First-principles data

Task: estimate the PBEsol result for NbKO3 (#99) ((110) in-plane biaxial strain of +2%) (remark: doubtful).
Answer: orientationally averaged effective hole mass (harmonic average) 1.498 m0

Q: What does rVV10 give for C12H4N2Te2 (P-1) (remark: doubtful)?
A: The orientationally averaged effective hole mass (harmonic average) is 2.592 m0.

Q: What does r2SCAN give for PdCo2Ta (#59)?
A: The magnetic moment per atom is 0.50 μB/atom.

Task: estimate the SevenNet-l3i5+D3(BJ) (machine-learned potential) result for AlKTe2 (#15).
Answer: polycrystalline shear modulus in the Voigt-Reuss-Hill approximation 8.27 GPa, VRH Young's modulus 21.65 GPa, VRH Poisson's ratio 0.309, polycrystalline longitudinal sound velocity 2.786 km s⁻¹, aggregate shear-wave velocity V_S 1.464 km s⁻¹ and Debye characteristic temperature from elastic data 149.6 K

Task: estimate the r2SCAN result for AgLaSeSO8 (#156) ((0001) in-plane biaxial strain of +2.4%).
Answer: energy relative to the unstrained structure 4.538 meV/atom and average in-plane stress (σ_xx + σ_yy)/2 (tensile > 0) 1.988 GPa

Q: What does rVV10 give for Cr2TiS6 (#12) (under uniaxial strain of +0.75% in the [010] direction)?
A: The magnetic moment per atom is 0.48 μB/atom.

Q: What does LAK give for MoTa2Ti (#123)?
A: The N(E) within ~0.2 eV of E_F is 1.263 states/eV per atom, the Fermi velocity averaged over the Fermi surface is 3.825 10⁵ m/s and the E − E(Immm) is 8.78 meV/atom.

Task: estimate the r²SCAN+rVV10 result for B4N2PSb (#8) ((100) in-plane biaxial strain of -1%).
Answer: N(E) within ~0.2 eV of E_F 0.114 states/eV per atom and average in-plane stress (σ_xx + σ_yy)/2 (tensile > 0) -3.963 GPa